## RbZnP (space group P-6m2), (11-20) surface, 12.2 Å film
DFT (LDA) results
remark: doubtful: it includes the strain energy of another functional's geometry
surface energy per unit area: 0.54 J/m²

## Ba2SrFeO6 (space group I4/m), (100) surface, 5.9 Å film
PET-OMat-S (machine-learned potential) results
surface energy per unit area: 0.82 J/m²

## (010) NbPd2 surface (space group Immm), 5.9 Å film
DFT-r2SCAN results
surface energy per unit area: 2.53 J/m²

## (11-20) CsAgSnCl6 surface (space group P312), 13.6 Å film
DFT-PBEsol results
surface energy per unit area: 0.17 J/m²

## (110) MgCo5Ga4 surface (space group P4/mmm), 8.1 Å film
DFT-HSE06 results
remark: doubtful: it includes the strain energy of another functional's geometry
surface energy per unit area: 0.29 J/m²

## (100) Mg4PtCu surface (space group I422), 6.4 Å film
DFT-r2SCAN results
surface energy per unit area: 1.20 J/m²

## (110) Ti6C3O2 surface (space group C2/m), 8.7 Å film
DFT-r2SCAN results
surface energy per unit area: 2.84 J/m²

## (101) CaCu4Zn4 surface (space group I4/m), 11.4 Å film
PET-MAD-S 1.6 (machine-learned potential) results
surface energy per unit area: 1.28 J/m²

## Y2CuTe (space group Cmcm), (010) surface, 11.2 Å film
r2SCAN+SOC results
remark: doubtful: it includes the strain energy of another functional's geometry
surface energy per unit area: 0.25 J/m²

## FeCo5 (space group Cmmm), (010) surface, 21.0 Å film
SevenNet-0 (machine-learned potential) results
surface energy per unit area: 2.10 J/m²

## (010) HfNb3C2N2 surface (space group Cm), 4.6 Å film
r2SCAN+SOC results
remark: doubtful: it includes the strain energy of another functional's geometry
surface energy per unit area: 3.01 J/m²

## (110) ZrTaIr2 surface (space group P4/mmm), 4.2 Å film
DFT-HSE06 results
remark: doubtful: it includes the strain energy of another functional's geometry
surface energy per unit area: 2.32 J/m²

## (110) ScNi5Al4 surface (space group P4/mmm), 8.2 Å film
DFT-r2SCAN results
surface energy per unit area: 1.61 J/m²

## SrTe2 (space group I4/mcm), (100) surface, 10.4 Å film
r2SCAN+SOC results
remark: doubtful: it includes the strain energy of another functional's geometry
surface energy per unit area: 0.43 J/m²

## Ba4CaF10 (space group I4/m), (100) surface, 9.5 Å film
DFT-r2SCAN results
surface energy per unit area: 0.97 J/m²

## LaNi2SnP (space group P4/nmm), (100) surface, 4.3 Å film
vdW-DF-cx results
remark: doubtful: it includes the strain energy of another functional's geometry
surface energy per unit area: 1.38 J/m²

## (11-20) BaSrZn2Sn2 surface (space group P-3m1), 9.2 Å film
DFT-PBEsol results
surface energy per unit area: 0.79 J/m²

## (11-20) La2Pd2SiAs surface (space group P-6m2), 4.3 Å film
DFT-r2SCAN results
surface energy per unit area: 1.24 J/m²

## (110) V3Mo surface (space group Cmcm), 4.9 Å film
rev-vdW-DF2 results
remark: doubtful: it includes the strain energy of another functional's geometry
surface energy per unit area: 3.00 J/m²

## (110) Sc5Co4Cu surface (space group P4/mmm), 6.5 Å film
r2SCAN+rVV10 results
surface energy per unit area: 2.05 J/m²

## (10-10) NbMoCo4 surface (space group P-3m1), 12.1 Å film
DFT-HSE06 results
remark: doubtful: it includes the strain energy of another functional's geometry
surface energy per unit area: 2.49 J/m²

## (0001) Ba3Sr3Ca surface (space group P63/m), 6.9 Å film
r2SCAN+SOC results
remark: doubtful: it includes the strain energy of another functional's geometry
surface energy per unit area: 0.35 J/m²

## (11-20) PdAuSnSb surface (space group P3m1), 6.3 Å film
DFT (LDA) results
remark: doubtful: it includes the strain energy of another functional's geometry
surface energy per unit area: 0.98 J/m²

## (100) Cd4ZnSTe4 surface (space group Imm2), 8.9 Å film
DFT-r2SCAN results
remark: doubtful: it includes the strain energy of another functional's geometry
surface energy per unit area: 0.28 J/m²